First-principles data

As(OH)3 → As(OH)2 + OH (gas phase) by B2GP-PLYP-D3(BJ)//ωB97X-D3(BJ) (remark: not checked against measurements) => bond dissociation energy (BDE) at 0 K 3.87 eV
gas-phase dissociation HfCpF2 → HfCpF + F by PBE0-D3(BJ)//ωB97X-D3(BJ) (remark: not checked against measurements) => bond dissociation energy (BDE) at 0 K 6.68 eV
Sb(SiH3)3 → Sb(SiH3)2 + SiH3 (gas phase) by PBE0-D3(BJ)//ωB97X-D3(BJ) (remark: not checked against measurements) => bond dissociation energy (BDE) at 0 K 2.53 eV
gas-phase dissociation 1,4-C6H4F2 → C6H3F2 (SMILES Fc1[c]cc(F)cc1) + H, parent molecule: 1,4-difluorobenzene by r²SCAN-D4//ωB97X-D3(BJ) (remark: not checked against measurements) => bond dissociation energy (BDE) at 0 K 4.69 eV
PtBr2(CO)2 → PtBr2(CO) + CO (gas phase) by B2GP-PLYP-D3(BJ)//ωB97X-D3(BJ) (remark: not checked against measurements) => bond dissociation energy (BDE) at 0 K 1.83 eV
GaH2 → GaH + H (gas phase) by ωB97M-V//ωB97X-D3(BJ) (remark: not checked against measurements) => bond dissociation energy (BDE) at 0 K 1.62 eV
AlF3(CO) → AlF3 + CO (gas phase) by PBE0-D3(BJ)//ωB97X-D3(BJ) (remark: not checked against measurements) => bond dissociation energy (BDE) at 0 K 0.64 eV
the gas-phase dissociation GeCl2(OH) → GeCl2 + OH by PBE0-D3(BJ)//ωB97X-D3(BJ) (remark: not checked against measurements) => bond dissociation energy (BDE) at 0 K 2.19 eV
Y(SiH3)3 → Y(SiH3)2 + SiH3 (gas phase) by B2GP-PLYP-D3(BJ)//ωB97X-D3(BJ) (remark: not checked against measurements) => bond dissociation energy (BDE) at 0 K 2.35 eV
gas-phase dissociation IrCp2 → IrCp + Cp by r²SCAN-D4//ωB97X-D3(BJ) (remark: not checked against measurements) => bond dissociation energy (BDE) at 0 K 4.43 eV
gas-phase dissociation P(tBu)Cl2 → PCl2 + tBu by CCSD(T)//ωB97X-D3(BJ) (remark: not checked against measurements) => bond dissociation energy (BDE) at 0 K 2.85 eV
gas-phase dissociation BCl3(thf) → BCl3 + THF, thf: tetrahydrofuran by PBE0-D3(BJ)//ωB97X-D3(BJ) (remark: not checked against measurements) => bond dissociation energy (BDE) at 0 K 0.70 eV